Computed values

Q: What does MACE-MPA-0 (machine-learned potential) give for neutral antisite Ga on the Sc sublattice (Ga_Sc) in Sc2In3GaN6 (C2/m) (36-site supercell, all Δμ = 0 relative to the elemental phases)?
A: The formation energy is 3.72 eV.

Q: What does SevenNet-0+D3(BJ) (machine-learned potential) give for a neutral P monovacancy (V_P) (next to 4 Al) in GaAl2P3 (P63mc) (36-site supercell, all Δμ = 0 relative to the elemental phases)?
A: The formation energy is 3.68 eV.

Task: estimate the SCAN+rVV10 result for a Bi dopant on a Sb site (Bi_Sb) (next to 4 In) in In5AlP3Sb3 (Cm) (1 in every 9 substituted) (remark: doubtful: it includes the strain energy of another functional's geometry).
Answer: substitution energy 0.36 eV

Q: What does DFT (PBEsol) give for a neutral O monovacancy (V_O) (site 3 of 3) in Hf3ZrO8 (C2/m) (36-site supercell, all Δμ = 0 relative to the elemental phases) (remark: doubtful: two programs disagree under PBEsol)?
A: The formation energy is 6.89 eV.